{"formula": "CoAuSn4", "sg": "P4/mmm", "case": "(101) surface, 14.8 Å film", "xc": "PBEsol", "density of states N(E) averaged over approximately EF ± 0.2 eV [states/eV per atom]": 0.548}